Simulation summary

According to DFT (r2SCAN), Hf migration by the interstitial mechanism in Si2N2O in Cmc21 (path: the lowest for long-range travel along one line, charge +2) (remark: the supercell may bias an open shell's anisotropy; not checked against measurements) has a slope of the migration barrier with tensile biaxial strain in the (001) plane of -105 meV/% and a slope of the migration barrier with tensile strain under uniaxial stress along [100] of -23 meV/%.